Relaxed structures from a DFT study of N on O's site next to N on O's site in LaAlO3 (R-3c)

They can include metastable forms, forms that only their symmetry keeps from distorting, and reference structures, such as a clean host or a free molecule. Many lattices were held, and may come from another functional. Learned potentials proposed many of the starting structures, and made any amorphous part.

A supercell with the defect (16 Al, 16 La, 2 N and 46 O atoms, charge +4), relaxed in r2SCAN:
80
Lattice="0 -6.1994 8.7408 -5.3688 3.0997 8.7408 -5.3688 -3.0997 -8.7408" pbc="T T T"
La -5.42 -3.107 -5.499
Al -5.375 -6.184 -4.353
O -5.357 -4.61 -3.327
O -6.673 -2.318 -3.333
O -3.993 -2.286 -3.212
Al -5.411 -3.114 -2.181
O -6.769 -3.89 -1.161
La -5.497 -6.206 -1.07
O -4.069 -3.958 -1.076
La -8.106 -1.661 -1.052
O -5.49 -1.527 -1.09
La -2.691 -1.483 -1.083
Al -8.023 -4.635 0.016
Al -0.057 -0.032 0.023
Al -2.656 -4.492 0.071
O -5.329 -7.717 1.033
O -3.896 -5.471 1.037
La -5.386 -3.056 1.023
O -2.552 -2.986 0.982
O -9.348 -0.781 1.048
O -3.921 -0.68 0.956
O -6.635 -5.355 1.069
O -7.991 -3.071 1.064
O -6.637 -0.746 1.161
O -1.266 -0.714 1.237
Al -2.657 -1.516 2.146
Al -5.353 -6.198 2.159
Al -8.032 -1.562 2.193
O -4.048 -2.317 2.99
O -6.745 -7.004 3.189
La -8.053 -4.676 3.187
O -9.421 -2.362 3.244
La -5.331 0.034 3.246
O -4.056 -7.003 3.283
O -5.373 -4.649 3.318
La -2.635 -4.648 3.279
O -6.742 -2.398 3.343
O -1.4 -2.389 3.317
O -8.092 0.004 3.275
O -2.751 -0.033 3.327
Al -5.15 -2.974 4.162
Al -2.693 1.543 4.37
O -3.869 -3.744 5.308
O -5.21 -1.495 5.311
La -5.259 -6.439 5.381
O -7.958 -6.161 5.381
O -2.656 -6.17 5.401
La -2.649 -1.511 5.446
La -8.209 -1.302 5.373
O -6.683 0.795 5.422
O -1.217 -3.895 5.579
O -3.985 0.851 5.596
N -6.278 -4.238 5.656
O -9.159 -3.697 5.695
N -6.829 -3.269 5.721
Al -2.716 -4.64 6.532
Al -5.388 -0.053 6.538
Al -8.301 -4.974 6.598
O -4.213 -5.378 7.459
O -6.81 -1.076 7.458
O -9.609 -5.531 7.561
O -1.505 -5.505 7.723
O -2.699 -3.124 7.706
O -4.076 -0.8 7.712
O -5.54 1.419 7.747
O -6.976 -5.129 7.777
La -5.179 -3.034 7.877
Al -5.371 -6.154 8.732
O -5.301 -4.609 9.814
O -6.659 -2.297 9.772
La -8.076 -4.71 9.95
La -2.655 -4.671 9.87
O -3.955 -2.291 9.931
La -5.337 0.053 9.883
Al -5.352 -3.101 10.966
O -6.747 -3.875 11.957
O -4.074 -3.914 12.072
O -5.336 -1.586 12.128
Al -8.033 -4.627 13.082
La -5.479 -3.187 14.176

A supercell with the defect (16 Al, 16 La, 2 N and 46 O atoms, charge +4), relaxed in HSE06:
80
Lattice="0 -6.1994 8.7408 -5.3688 3.0997 8.7408 -5.3688 -3.0997 -8.7408" pbc="T T T"
La -5.421 -3.107 -5.492
Al -5.382 -6.187 -4.352
O -5.353 -4.594 -3.353
O -6.667 -2.305 -3.34
O -3.989 -2.278 -3.194
Al -5.416 -3.111 -2.184
O -6.778 -3.905 -1.184
La -5.503 -6.205 -1.075
O -4.081 -3.966 -1.074
O -5.514 -1.532 -1.078
La -2.698 -1.478 -1.089
La -8.115 -1.665 -1.046
Al -8.021 -4.635 0.015
Al -0.064 -0.039 0.019
Al -2.649 -4.487 0.069
O -2.518 -2.958 0.937
O -3.904 -0.662 0.941
O -5.304 -7.694 0.989
O -7.979 -3.058 1.045
La -5.395 -3.059 1.006
O -9.341 -0.774 1.045
O -3.874 -5.449 1.064
O -6.622 -5.336 1.069
O -6.624 -0.729 1.182
O -1.254 -0.682 1.273
Al -2.657 -1.517 2.139
Al -5.349 -6.197 2.154
Al -8.029 -1.565 2.195
O -4.057 -2.349 2.933
O -6.752 -7.035 3.155
La -8.045 -4.674 3.183
O -9.423 -2.383 3.235
La -5.331 0.033 3.244
O -4.07 -7.024 3.283
O -5.386 -4.672 3.349
La -2.638 -4.653 3.279
O -6.748 -2.415 3.343
O -1.411 -2.412 3.313
O -8.107 -0.008 3.287
O -2.779 -0.057 3.354
Al -5.137 -2.971 4.14
Al -2.697 1.545 4.373
O -7.919 -6.125 5.347
O -3.846 -3.718 5.289
O -5.179 -1.467 5.267
La -5.266 -6.441 5.367
O -2.656 -6.158 5.381
La -2.651 -1.51 5.445
La -8.22 -1.308 5.375
O -6.684 0.796 5.426
O -1.206 -3.883 5.606
O -3.98 0.888 5.633
N -6.248 -4.217 5.7
O -9.143 -3.67 5.736
N -6.8 -3.26 5.728
Al -2.725 -4.636 6.529
Al -5.39 -0.059 6.537
Al -8.318 -4.984 6.597
O -4.245 -5.377 7.428
O -6.818 -1.135 7.43
O -9.636 -5.601 7.508
O -1.53 -5.524 7.729
O -2.706 -3.14 7.73
O -4.084 -0.812 7.713
O -7.017 -5.108 7.799
O -5.579 1.382 7.782
La -5.174 -3.03 7.917
Al -5.368 -6.152 8.732
O -5.286 -4.597 9.807
O -6.639 -2.27 9.79
La -2.649 -4.674 9.872
La -5.338 0.059 9.889
La -8.078 -4.717 9.964
O -3.944 -2.279 9.952
Al -5.349 -3.1 10.98
O -6.756 -3.891 11.945
O -4.082 -3.928 12.08
O -5.336 -1.604 12.163
Al -8.038 -4.633 13.085
La -5.493 -3.194 14.169

A supercell with the defect (16 Al, 16 La, 2 N and 46 O atoms, charge +4), relaxed in PBEsol:
80
Lattice="0 -6.1994 8.7408 -5.3688 3.0997 8.7408 -5.3688 -3.0997 -8.7408" pbc="T T T"
La -5.417 -3.106 -5.486
Al -5.374 -6.189 -4.348
O -5.348 -4.588 -3.362
O -6.661 -2.302 -3.342
O -3.978 -2.274 -3.176
Al -5.41 -3.112 -2.184
O -6.783 -3.912 -1.193
La -5.504 -6.203 -1.069
O -4.088 -3.993 -1.069
O -5.513 -1.544 -1.067
La -2.697 -1.476 -1.087
La -8.112 -1.658 -1.047
Al -8.024 -4.633 0.018
Al -0.059 -0.033 0.019
Al -2.65 -4.492 0.068
O -2.51 -2.949 0.928
O -3.898 -0.653 0.941
O -5.295 -7.684 0.978
La -5.394 -3.058 1.003
O -7.975 -3.049 1.035
O -9.331 -0.76 1.035
O -3.875 -5.436 1.1
O -6.618 -5.325 1.072
O -6.615 -0.73 1.202
O -1.246 -0.674 1.288
Al -2.659 -1.518 2.144
Al -5.351 -6.198 2.158
Al -8.032 -1.563 2.194
O -4.075 -2.364 2.924
O -6.759 -7.049 3.141
La -8.042 -4.67 3.191
O -9.435 -2.381 3.216
La -5.332 0.036 3.241
O -4.08 -7.036 3.289
La -2.637 -4.65 3.28
O -1.425 -2.421 3.321
O -8.111 -0.008 3.29
O -5.405 -4.685 3.374
O -6.767 -2.428 3.353
O -2.791 -0.067 3.366
Al -5.155 -2.979 4.156
Al -2.696 1.543 4.37
O -7.908 -6.121 5.33
O -3.84 -3.711 5.296
O -5.182 -1.46 5.264
La -5.269 -6.433 5.371
O -2.65 -6.149 5.376
La -2.645 -1.507 5.446
La -8.209 -1.311 5.373
O -6.676 0.805 5.423
O -1.201 -3.88 5.618
O -3.973 0.894 5.643
N -6.234 -4.226 5.716
O -9.15 -3.668 5.697
N -6.81 -3.252 5.735
Al -2.721 -4.637 6.533
Al -5.39 -0.055 6.54
Al -8.298 -4.969 6.585
O -4.246 -5.382 7.42
O -6.817 -1.125 7.421
O -9.637 -5.58 7.494
O -1.533 -5.529 7.735
O -2.706 -3.147 7.742
O -4.088 -0.816 7.714
O -7.003 -5.148 7.809
O -5.576 1.388 7.788
La -5.174 -3.03 7.903
Al -5.379 -6.148 8.728
O -5.282 -4.592 9.8
O -6.639 -2.272 9.777
La -2.655 -4.673 9.871
La -5.338 0.059 9.888
La -8.08 -4.715 9.967
O -3.944 -2.272 9.958
Al -5.351 -3.097 10.974
O -6.763 -3.892 11.935
O -4.091 -3.934 12.083
O -5.347 -1.607 12.162
Al -8.039 -4.632 13.089
La -5.489 -3.191 14.166

A supercell with the defect (16 Al, 16 La, 2 N and 46 O atoms, charge +4), relaxed in RPBE:
80
Lattice="0 -6.1994 8.7408 -5.3688 3.0997 8.7408 -5.3688 -3.0997 -8.7408" pbc="T T T"
La -5.416 -3.106 -5.49
Al -5.375 -6.188 -4.348
O -5.353 -4.592 -3.355
O -6.665 -2.304 -3.34
O -3.981 -2.276 -3.184
Al -5.41 -3.113 -2.184
O -6.779 -3.905 -1.185
La -5.491 -6.204 -1.067
O -4.081 -3.989 -1.075
O -5.51 -1.537 -1.075
La -2.696 -1.483 -1.087
La -8.107 -1.651 -1.049
Al -8.023 -4.634 0.017
Al -0.059 -0.035 0.021
Al -2.651 -4.499 0.064
O -2.524 -2.967 0.944
O -3.901 -0.664 0.941
O -5.309 -7.695 0.996
O -7.978 -3.054 1.044
La -5.39 -3.059 1.009
O -9.332 -0.764 1.034
O -3.882 -5.456 1.07
O -6.621 -5.332 1.071
O -6.619 -0.735 1.19
O -1.247 -0.692 1.278
Al -2.659 -1.519 2.146
Al -5.354 -6.199 2.159
Al -8.033 -1.561 2.192
O -4.073 -2.352 2.94
O -6.759 -7.033 3.156
La -8.046 -4.669 3.196
O -9.434 -2.375 3.221
La -5.335 0.035 3.243
O -4.073 -7.024 3.286
La -2.638 -4.65 3.276
O -1.425 -2.417 3.324
O -8.106 -0.004 3.285
O -5.394 -4.675 3.356
O -6.765 -2.42 3.356
O -2.784 -0.059 3.356
Al -5.156 -2.978 4.161
Al -2.696 1.543 4.371
O -7.923 -6.129 5.349
O -3.848 -3.72 5.302
O -5.19 -1.469 5.28
La -5.266 -6.433 5.374
O -2.651 -6.153 5.381
La -2.646 -1.509 5.448
La -8.208 -1.308 5.371
O -6.676 0.802 5.423
O -1.2 -3.887 5.612
O -3.975 0.886 5.634
N -6.247 -4.231 5.698
O -9.155 -3.671 5.695
N -6.822 -3.256 5.738
Al -2.717 -4.639 6.534
Al -5.389 -0.053 6.54
Al -8.294 -4.961 6.591
O -4.24 -5.381 7.428
O -6.816 -1.116 7.428
O -9.628 -5.553 7.518
O -1.527 -5.527 7.735
O -2.703 -3.142 7.732
O -4.087 -0.812 7.714
O -6.993 -5.132 7.805
O -5.567 1.396 7.777
La -5.177 -3.033 7.891
Al -5.376 -6.15 8.729
O -5.281 -4.599 9.806
O -6.648 -2.288 9.771
La -2.655 -4.671 9.87
La -5.337 0.052 9.886
La -8.081 -4.706 9.955
O -3.947 -2.276 9.953
Al -5.351 -3.099 10.971
O -6.759 -3.887 11.938
O -4.087 -3.926 12.085
O -5.343 -1.6 12.153
Al -8.036 -4.629 13.086
La -5.481 -3.185 14.17
